Calculated properties

formula & symmetry & system & method & remark & result \\
\hline
La3AlC & Pm-3m & - & MACE-MPA-0 (machine-learned potential) & - & lowest zone-center optical phonon frequency (negative if imaginary) -75.42 cm^-1 \\
triclinic In$_2$SnS$_5$ & P1 & on the lattice of In2SnSe5 & HSE06 & - & lowest zone-center optical phonon frequency (negative if imaginary) 42.12 cm^-1 \\
Na2AlH5 & P4/mmm & - & SevenNet-0 (machine-learned potential) & - & lowest zone-center optical phonon frequency (negative if imaginary) -291.7 cm^-1 \\
ZrMo2O8 & C2/c & +1% uniaxial strain along [100] & r²SCAN & - & lowest zone-center optical phonon frequency (negative if imaginary) 64.75 cm^-1; ⟨ε$_∞$⟩ 4.575; polarization-averaged long-wavelength refractive index 2.139 \\
WPt2 & Immm & - & HSE12 & - & lowest zone-center optical phonon frequency (negative if imaginary) 116.1 cm^-1 \\
SrCoO6Br & P312 & -1% uniaxial strain along [0001] & PBEsol & - & lowest zone-center optical phonon frequency (negative if imaginary) 128.3 cm^-1 \\
tetragonal BaPt$_3$P & P4mm & - & HSE06 & doubtful: it relaxed to a cell whose proportions differ from the given one's by over 8% & lowest zone-center optical phonon frequency (negative if imaginary) 50.48 cm^-1 \\
tetragonal ZnSc$_2$SnN$_4$ & I-4 & - & MACE-MPA-0+D3(BJ) (machine-learned potential) & - & lowest zone-center optical phonon frequency (negative if imaginary) 129.5 cm^-1 \\
hexagonal TiIrGe & P-6m2 & - & HSE06 & - & lowest zone-center optical phonon frequency (negative if imaginary) 113.9 cm^-1 \\
Be4Te3O & P-43m & - & AM05 & - & lowest zone-center optical phonon frequency (negative if imaginary) 98.54 cm^-1 \\
orthorhombic Bi$_2$TeO$_6$ & Ccce & - & r²SCAN+D4 & - & lowest zone-center optical phonon frequency (negative if imaginary) -62.99 cm^-1; ⟨ε$_∞$⟩ 5.463; polarization-averaged long-wavelength refractive index 2.337 \\
tetragonal BaRh$_2$GaAs & I4mm & -1% biaxial strain in the (100) plane & r²SCAN & - & lowest zone-center optical phonon frequency (negative if imaginary) 91.69 cm^-1 \\
orthorhombic VRuPtAu & Pmmm & +3% biaxial strain in the (100) plane, other dimensions held & MACE-MPA-0 (machine-learned potential) & - & lowest zone-center optical phonon frequency (negative if imaginary) -75.93 cm^-1 \\
hexagonal ordered Rb$_{0.5}$Cs$_{0.5}$YS$_2$ & P-6m2 & - & r²SCAN & - & lowest zone-center optical phonon frequency (negative if imaginary) 46.08 cm^-1 \\
rhombohedral La$_6$IrO$_{12}$ & R-3 & +2.4% uniaxial strain along [0001] & HSE06 & - & lowest zone-center optical phonon frequency (negative if imaginary) 83.00 cm^-1 \\
tetragonal ZrMo$_2$N & P4/nmm & - & PBEsol & - & lowest zone-center optical phonon frequency (negative if imaginary) 95.23 cm^-1 \\
orthorhombic SrSnO$_3$ (strontium tin oxide) & Cmcm & +1.6% uniaxial strain along [100], other dimensions held & PBEsol & - & lowest zone-center optical phonon frequency (negative if imaginary) 86.54 cm^-1; ⟨ε$_∞$⟩ 4.431; polarization-averaged long-wavelength refractive index 2.105 \\
GaAl2NP2 & Imm2 & - & PBEsol & - & lowest zone-center optical phonon frequency (negative if imaginary) 131.6 cm^-1; mean κ$_{lat}$ (T = 300 K) 23.93 W/m·K; isotopically pure lattice thermal conductivity κ$_{pure}$ at 300 K, averaged over x, y and z 24.34 W/m·K \\
NdCu2Ge2 & I4/mmm & - & r²SCAN & - & lowest zone-center optical phonon frequency (negative if imaginary) 50.91 cm^-1 \\
orthorhombic CrRh$_2$ & Cmcm & - & PBEsol & - & lowest zone-center optical phonon frequency (negative if imaginary) 118.3 cm^-1 \\
trigonal InAl$_2$P$_2$As & P3m1 & - & PBEsol & - & lowest zone-center optical phonon frequency (negative if imaginary) 53.32 cm^-1 \\
orthorhombic Ca$_2$Bi$_3$ & Immm & - & PBEsol & - & lowest zone-center optical phonon frequency (negative if imaginary) 27.16 cm^-1 \\
MnFe2Co3 & P4/mmm & -1.2% biaxial strain in the (110) plane & MEAM (force field) & - & lowest zone-center optical phonon frequency (negative if imaginary) 144.0 cm^-1 \\
cubic Mg$_3$GaO & Pm-3m & - & PBEsol & - & lowest zone-center optical phonon frequency (negative if imaginary) 158.5 cm^-1; electron-phonon coupling parameter 0.422; electron mean free path at 300 K 10.50 nm \\